Formula, Functional, Remark, "d_min(Ti–Si), adsorbate Ti to surface Si [angstrom]", Shortest Ti_ads–Ti_surf distance [angstrom], "d_min(C–Ti), adsorbate C to surface Ti [angstrom]", "d_min(H–Ti), adsorbate H to surface Ti [angstrom]", "d_min(N–Ti), adsorbate N to surface Ti [angstrom]", Length of the longest Ti-N bond within the adsorbed species [angstrom]
Ti(CH3NCH2)(N(CH3)2)3(ads) on Ti5Si3(0001) with Si/Ti surface termination, rev-vdW-DF2, "the program warned about an electronic state; some starts fell apart, so it may be short-lived", 2.86, 3.25, 2.28, 2.06, 2.07, 2.21